First-principles data

When the point defect Mn_{Sn} in rutile stannic oxide in P42/mnm (charge -1, spin 2, about C2h symmetry, nucleus: Mn with 6 O at 1.95 to 2.12 Å, part of the defect and with the most spin) is calculated with PBEsol on HSE06 geometries (remark: transition-metal guests' couplings missed their lab check; the orbital term is left out, and may be large), the isotropic hyperfine constant a of ⁵⁵Mn is -124 MHz and the ⁵⁵Mn dipolar HFC constant (A∥ − A_iso)/2 is -25.6 MHz.
When Mn_{Ga}–P_{N} in gallium(III) nitride (GaN) (charge 0, spin 2, about C3v symmetry, nucleus: Mn with 3 N at 1.99 Å and 1 P at 2.24 Å, part of the defect and with the most spin) is calculated with r2SCAN on HSE06 geometries (remark: transition-metal guests' couplings missed their lab check; the orbital term is left out, and may be large), the isotropic hyperfine constant a of ⁵⁵Mn is -54.5 MHz and the ⁵⁵Mn dipolar HFC constant (A∥ − A_iso)/2 is -26.4 MHz.
We ran PBEsol on HSE06 geometries on the point defect Mn_{Al} in aluminium nitride (AlN) (charge -1, spin 5/2, about C3v symmetry, nucleus: Mn with 4 N at 2.06 to 2.08 Å, part of the defect and with the most spin) (remark: transition-metal guests' couplings missed their lab check; the orbital term is left out, and may be large) and found that its isotropic hyperfine constant a of ⁵⁵Mn is -87.3 MHz and its ⁵⁵Mn dipolar HFC constant (A∥ − A_iso)/2 is 0.35 MHz.
When the point defect Mn_{i} in zinc-blende Si0.5Ge0.5 (an ordered alloy, charge 0, spin 3/2, about C3v symmetry, nucleus: Mn with 4 Si at 2.43 to 2.53 Å and 6 Ge at 2.77 to 2.86 Å, part of the defect and with the most spin) is calculated with r2SCAN on HSE06 geometries (remark: transition-metal guests' couplings missed their lab check; the ground state is unsure; the orbital term is left out, and may be large), the isotropic hyperfine constant a of ⁵⁵Mn is -79.5 MHz and the ⁵⁵Mn dipolar HFC constant (A∥ − A_iso)/2 is 10.3 MHz.
When the point defect Mn_{Ti} in tetragonal strontium titanium oxide (charge -1, spin 2, about C1 symmetry, nucleus: Mn with 6 O at 1.92 to 2.10 Å, part of the defect and with the most spin) is calculated with r2SCAN on HSE06 geometries (remark: transition-metal guests' couplings missed their lab check; some of the distortion may be the host's own; the orbital term is left out, and may be large), the isotropic hyperfine constant a of ⁵⁵Mn is -110 MHz and the ⁵⁵Mn dipolar HFC constant (A∥ − A_iso)/2 is 29.8 MHz.